Simulation summary

[GGA-PBEsol] cadmium aluminate (P21/m), -2% (001) biaxial strain: volume per atom = 10.0 Å³ per atom
[r²SCAN] NbIr2Co (P4/mmm): volume per atom = 13.9 Å³ per atom
[MACE-MPA-0 (machine-learned potential)] Fe3Co (Immm), +4.5% biaxial strain in the (010) plane: volume per atom = 12.4 Å³ per atom
[r²SCAN] ordered Hf0.5Ti0.5Cr2 (Pmma), -4.5% strain applied along the [100] axis: volume per atom = 13.7 Å³ per atom
[r²SCAN] CsRbMgCrH6 (P3m1), FM: volume per atom = 16.8 Å³ per atom
[SevenNet-0 (machine-learned potential)] Y3P2Bi (P-3m1): volume per atom = 25.2 Å³ per atom
[PET-OMat-S (machine-learned potential)] copper germanium sulfide (Imm2): volume per atom = 18.8 Å³ per atom
[r2SCAN+D3(BJ)] Nb2GeSe2 (R-3m), -2.4% uniaxial strain along [1-100]: volume per atom = 20.4 Å³ per atom
[PET-OMat-S (machine-learned potential)] KNaCu2S2 (Pmma), Cm order with 57% unlike pairs: volume per atom = 20.3 Å³ per atom
[SevenNet-0 (machine-learned potential)] RbUF6 (R-3): volume per atom = 19.2 Å³ per atom
[HSE] Ag4CuCl5 (R3m), +2.4% biaxial strain in the (0001) plane: volume per atom = 26.4 Å³ per atom
[HSE06+D3] ScSb3Se4TeS (Pm): volume per atom = 27.6 Å³ per atom
[r²SCAN] Cd2Mg4S3Se3 (P3m1): volume per atom = 25.2 Å³ per atom
[HSE] Y4Co2Sn5 (C2/m), +0.5% biaxial strain in the (010) plane: volume per atom = 23.1 Å³ per atom
[AM05] ordered SnS0.75Te0.25 (Amm2): volume per atom = 26.2 Å³ per atom
[r²SCAN] PdCu3Au (Cm), at a pressure of 4 GPa: volume per atom = 13.2 Å³ per atom
[GGA-PBEsol] MgCu7S5Se3 (P3m1): volume per atom = 18.5 Å³ per atom
[MS0] Ti4B2SnPb (P2/m): volume per atom = 16.3 Å³ per atom
[PET-OMat-S (machine-learned potential)] Ta2NbN3 (P-6): volume per atom = 11.6 Å³ per atom
[MACE-MPA-0+D3(BJ) (machine-learned potential)] LiLa2AuO2Se2 (P-4m2): volume per atom = 18.5 Å³ per atom
[vdW-DF3-opt1] Ga4NP3 (P3m1), at 3 GPa: volume per atom = 17.5 Å³ per atom
[SG4] Pb4SnSe5 (R-3m), at a pressure of 3 GPa: volume per atom = 26.4 Å³ per atom
[SCAN] NaCu2VSe4 (P-42m): volume per atom = 27.1 Å³ per atom
[r²SCAN] Ba2AcLaO4I2 (Pm), Amm2 ordered phase, 76% dissimilar pairs: volume per atom = 27.1 Å³ per atom